First-principles data

compound	method	smallest cross-interface atomic separation [angstrom]	interface dipole [eV]
Cmcm CaTi2O4(001) on R-3m KNdTe2(10-14)	r2SCAN+rVV10	2.30	-0.43
Pm-3m NdCd(110) on Pnma SrTa₂O₆(001)	r2SCAN+rVV10	2.41	0.39